Simulation summary

1. Tl4MnPbF12 [R-3m, rhombohedral], at 6 GPa: GGA-PBEsol calculated VBM–CBM gap 1.61 eV
2. L12 YPd3 [Pm-3m]: rev-vdW-DF2 D(E) averaged from about 0.2 eV below to about 0.2 eV above EF 0.552 states/eV per atom, average band velocity magnitude at EF 4.192 10⁵ m/s
3. Ti2CN [C2/m, monoclinic]: r2SCAN meta-GGA shortest C–neighbor distance in the first coordination shell 2.127 Å, longest center-to-vertex distance in the C coordination polyhedron 2.149 Å
4. Mg5PbSSe5 [R3, rhombohedral]: HSE06 hybrid DFT formation enthalpy -1.23 eV/atom
5. C10H12P2O4 [P-1, triclinic], at 2 GPa: HSE06+D3 volume 9.4 Å³/atom
6. TiCr2AlC2 [P63/mmc], +1% uniaxial strain along [0001]: GGA-PBEsol volume 10.6 Å³/atom
7. CO2-III [Cmce, orthorhombic]: r²SCAN+D3(BJ) electron effective mass m* 0.71 mₑ
8. Ta2CrMn3 [R-3m, rhombohedral], spins 120° order: DFT-LDA net magnetization 0.00 Bohr magnetons per atom
9. SrCa2YTe4 [P2/m]: r2SCAN meta-GGA D(E) averaged from about 0.2 eV below to about 0.2 eV above EF 0.304 states/eV per atom, polycrystalline shear modulus in the Voigt-Reuss-Hill approximation 27.32 GPa, VRH Young's modulus 67.89 GPa, VRH Poisson's ratio 0.242, longitudinal wave velocity of the polycrystalline aggregate 4.052 km s⁻¹, polycrystalline shear wave velocity 2.363 km s⁻¹
10. K2CuAuC4 [P4/mmm]: PET-MAD-S 1.6+D3(BJ) (machine-learned potential) lowest optical-branch frequency at the BZ center (negative for an imaginary mode) 45.59 1/cm
11. MgZrN2 [P3m1, trigonal]: GGA-PBEsol compression modulus 174 GPa
12. Pd8SeS [P-4, tetragonal], +1.6% uniaxial strain along [100], other dimensions held: r2SCAN meta-GGA mean nearest-neighbour (NN) spacing 2.419 Å, shortest Se–neighbor distance in the first coordination shell 2.464 Å, longest center-to-vertex distance in the Se coordination polyhedron 2.554 Å